Simulation summary

[HSE06 on r2SCAN geometries] non-crystalline InGaZnO4, O atom (bonded to 2 In and 1 Ga at 1.83 to 2.11 Å), quenched sample no. 1, free of defects (remark: such values missed their lab check; a learned potential made the glass): quadrupole coupling C_Q of ¹⁷O = 5.86 MHz